PBE0-D3(BJ)//ωB97X-D3(BJ) predicts that the gas-phase dissociative electron attachment e⁻ + ReO2Me → Re(O)Me⁻ + O (remark: not checked against measurements; a ground state's spin is unsure) has a thermochemical threshold Eth(0 K) of 5.71 eV. ωB97X-D3(BJ) gives the transition structure for the gas-phase addition of HfI4 to the OSiH2OSiH2 ring to form Hf(OSiH2OSiH2I)I3 (singlet path; second reactant: a molecular model of a siloxane ring of two Si; surface modeled: silica) a length of the forming Si–I bond of 2.64 angstrom and a Mayer's bond order for the nascent silicon-iodine bond of 0.74. PBEsol gives polar orthorhombic HfO2 (space group Pca2₁) (biaxial strain -2% in the (111) film plane, domain-wall-free switching through Pbcm with oxygen anions penetrating the cation planes) (remark: the same calculation in r2SCAN+rVV10 missed its lab check; real films switch at far lower fields) an intrinsic Ec from the steepest slope of the path (forward) of 17.0 MV/cm and an intrinsic coercive field for backward switching, from the steepest slope of the energy path of 17.0 MV/cm. ωB97M-V//r2SCAN+rVV10 with a CCSD(T) cluster correction gives the reaction O-H* + Si(nPr)Cl3 → O-SiCl3* + C3H8 (first ligand exchange) on hydroxylated α-cristobalite SiO2(101) with 4.9 single silanols per nm² (1.63 nm² simulation cell) (remark: not checked against measurements) a pre-reaction adsorption energy, negative when bound of -0.63 eV, an overall reaction energy, from separated reactants to separated products of -1.32 eV, an E(adsorbed products) − E(separated reactants), before desorption of -1.66 eV and an E_des of the gaseous product of 0.34 eV. r2SCAN predicts that an O atom (bonded to 1 In, 1 Ga and 2 Zn; 2.92 Å from the defect) at interstitial H (charge -1; as a hydroxyl; nearest metals Ga at 2.4 Å, Ga at 2.4 Å, Zn at 2.5 Å, In at 3.1 Å and In at 3.2 Å) in melt-quenched amorphous InGaZnO4 (quench rate 3 K/ps) (remark: such values missed their lab check; a learned potential made the glass; metals trap two of the electrons, and in HSE06 such forms are almost never as stable as charge +1; includes a lasting rearrangement of the glass) has a NQCC C_Q for ¹⁷O of -2.64 MHz and a quadrupolar asymmetry parameter ηQ of 0.36. CCSD(T)//ωB97X-D3(BJ) predicts that the polar dissociation of an isolated InH3(AsH3) molecule to InH3⁻ and AsH3⁺ by electron impact (remark: not checked against measurements) has a thermochemical threshold Eth(0 K) of 9.44 eV. rev-vdW-DF2 predicts that the reaction IrCp(CO)2* + O* → Ir(cyclo[CCHCHCHCH])(CO)2* + OH* on Ir(111) (remark: this method puts whole depositions too far uphill) has a surface reaction energy ΔE, each adsorbate in its own cell of -0.08 eV. r2SCAN on HSE06 geometries predicts that a P monovacancy in zinc-blende GaP [F-43m] (charge -2, spin 1/2, about C2 symmetry, nucleus: Ga with 3 P at 2.39 to 2.58 Å and 1 Ga at 2.73 Å, 3.25 Å from the atom with the most spin, mean of 2 alike) (remark: this charge is never the stable one; rough, as it's sensitive to the k-mesh; the isotropic part lacks core polarization; in a test radical the isotropic part was over 25% off the all-electron value) has a ⁶⁹Ga isotropic hyperfine coupling of 388 MHz and an anisotropic part (A∥ − a_iso)/2 of the ⁶⁹Ga hyperfine interaction of 11.7 MHz. r2SCAN predicts that monoclinic (P21/c) HfO2 with Al on 6.25% of the cation sites, Y on 6.25% of the cation sites and compensating vacancies on 3.12% of the O sites (stress-free, one quasi-random Hf28Al2Y2O62 cell) (remark: not checked against measurements) has a direction-averaged optical permittivity of 4.37. PBEsol on HSE06 geometries gives a Zn monovacancy in wurtzite OZn (charge -1, spin 1/2, about Cs symmetry, nucleus: Zn with 4 O at 1.96 to 1.99 Å, 3.55 Å from the atom with the most spin, mean of 2 alike) a ⁶⁷Zn quadrupolar coupling constant CQ of 2.99 MHz and a net unpaired spin inside the atomic Voronoi polyhedron of 0.001 electrons. a collision-limit estimate on r2SCAN-D4//PBE0-D3(BJ) gives the gas-phase reaction SiH3(OH) → SiH3 + OH (remark: not checked against measurements) an upper limit of log10 k∞ (k∞ in s⁻¹) at 200 °C of -36.3, an upper limit of log10 k∞ (k∞ in s⁻¹) at 300 °C of -27.0 and an upper limit of log10 k∞ (k∞ in s⁻¹) at 400 °C of -20.4. r2SCAN gives the nitrogen-on-oxygen substitutional defect in amorphous indium-gallium-zinc oxide (In:Ga:Zn molar ratio of 1:1:4) (relative to half a molecule each of N2 and O2, electron chemical potential at the CBM, O site with original nearest neighbours Zn at 1.90, 1.91 Å and In at 2.07 Å) (remark: a learned potential made the glass; not checked against measurements, and a related check on crystals missed; one site in one model; may include the glass's own relaxation) an E_f (q = -1) of 3.99 eV.